Calculated properties

At the HSE level, Ruddlesden-Popper Ba2PbO4 [I4/mmm] shows a ΔH_f of -2.00 eV per atom.
According to r²SCAN, Pa3Si [I4/mmm] has a density of 13.79 g/cc, a crystal binding energy relative to isolated atoms of 6.25 eV per atom and a total DOS at the Fermi energy of 1.60 per eV per atom.
According to r²SCAN, Na2La2V2SiO10 [I4/mmm, no. 139] has a ΔH_f of -2.97 eV per atom.
At the r2SCAN+rVV10 level, Zn3SnPN5 [P2_1, no. 4] shows a K_0 of 177 GPa.
At the HSE06, as a correction to r2SCAN+rVV10 level, a (100)-oriented Cs2Rb3Na2Ag8V5O20 surface [C2, no. 5] (against: CdTe) shows a HSE06 ionisation potential (IP) of 6.07 eV and an electron affinity χ calculated with HSE06 of 2.93 eV.
According to r2SCAN+rVV10, a (10-10)-oriented ordered Ga0.2Al0.8N surface [P6_3mc, no. 186] has a γ_surf of 2.49 J m-2.
At the r²SCAN level, KCo4Ga6 [Cmmm] shows a K_0 of 52 GPa.
According to r2SCAN+rVV10, Cd31NbTe24Se8 [Cmm2] has a density of 5.73 g/cc, an E_compound − E_competing phases of 47 meV/atom, a crystal binding energy relative to isolated atoms of 2.56 eV per atom and a total DOS at the Fermi energy of 0.03 per eV per atom.
At the r2SCAN+rVV10 level, NH4CuAl2(NH3)F8 [P1, no. 1] shows a stabilisation energy of the self-trapped hole relative to the delocalised hole of 2.08 eV and a hole polaron level depth (ε_pol − E_VBM) of 3.83 eV.
At the r2SCAN+rVV10 level, ordered Sn0.125Ge0.5Si0.375 [P6_3mc, no. 186] shows an average volume per atom of 22.7 A^3/atom.
At the r²SCAN level, the (110) surface of FeSbO4 [P-421m] shows a γ_surf of 1.11 J m-2.
At the r2SCAN+rVV10 level, MgUO2Cl4 [C2/m] shows a density of 4.16 g/cc, an E_compound − E_competing phases of -5 meV/atom and a crystal binding energy relative to isolated atoms of 4.84 eV per atom.
According to the study of a defect (r2SCAN, against HSE06's band edges), the point defect F_i in TiGe2O6 [Pbcn, no. 60] has a defect formation energy E_f (E_F at midgap, most favorable chemical potentials) of 3.74 eV and an E_f(F_i) at E_F = E_VBM + E_g/2 with μ_F at its elemental value of 1.05 eV.
At the r²SCAN level, Y3InAs2Te2 [P6_3/mmc, no. 194] shows a ΔH_f of -1.47 eV per atom.
At the r2SCAN+rVV10 level, LiTlCa2O4 [I4/mmm, no. 139] shows a K_0 of 110 GPa.
At the r²SCAN level, lithium aluminium oxide [Pna2_1, no. 33] shows a density of 2.72 g/cc, an E_compound − E_competing phases of 6 meV/atom and a crystal binding energy relative to isolated atoms of 5.67 eV per atom. As measured, it has a density of 2.685 g/cm³ (β, orthorhombic).